Calculated properties

crystal & space group & case & functional & mean density of states in a window of roughly ±0.2 eV centred on E$_{F}$ [states/eV per atom] \\
\hline
ZrTi2N3 & I4/mmm & (110) surface, 8.8 Å film & RPBE & 0.521 \\